First-principles data

Calculations on an ordered monolayer of the thiol C6H6S (R-SH → RS* + ½ H2, R = phenyl) on bare RuAl(110) (3.19 molecules per nm², 2 per cell) with r2SCAN+rVV10 on rev-vdW-DF2 geometries (remark: not checked against measurements; r2SCAN+rVV10's magnetism here may be an artefact) yield a surface work function prior to functionalisation of 4.82 eV.
With HSE06 on r2SCAN geometries, we obtain for an In atom (bonded to 5 O; 3.31 Å from the defect) at an O vacancy holding two H (charge 0; as two H on metals; the missing O was bonded to 1 In and 2 Zn; nearest metals Zn at 1.9 Å, In at 2.1 Å, Zn at 2.1 Å, Zn at 2.8 Å and Zn at 3.0 Å) in amorphous InGaZnO_x (In/Ga/Zn molar ratio 5/1/6) (remark: such values missed their lab check, which had only other elements; a learned potential made the glass; includes a lasting rearrangement of the glass) a ¹¹⁵In NQCC (C_Q) of 106 MHz.
Calculations on hydrogen loss from adsorbed NH3 (NH3* → NH2* + H*) on the Ir(211) slab carrying 1.6 preadsorbed C5H4Me groups per nm² (1.82 nm² cell) with harmonic transition-state theory on rev-vdW-DF2 (remark: this method missed its lab check on clean surfaces' barriers) yield a lg(k_fwd/s⁻¹) at 200 °C of 5.1, a lg(k_fwd/s⁻¹) at 300 °C of 6.5, a lg(k_fwd/s⁻¹) at 400 °C of 7.5 and a log₁₀(k_−1/s⁻¹), reverse step, per site with θ = 1 for each reacting adsorbate, T = 300 °C of -0.1.
With RPBE//r2SCAN+rVV10, we obtain for the reaction CH2* → CH* + H* (decomposition of an adsorbed fragment; the group's H moves to a surface Ge atom that is two bonds from its site) bridging the two atoms of one dimer (Ge and Ge) on otherwise clean Si(001)-2×1, with its top layer of Ge (2.36 nm² cell) (remark: not checked against measurements) a ΔE_r of 1.37 eV and a reaction energy (to the product, at the best site found) of 1.23 eV.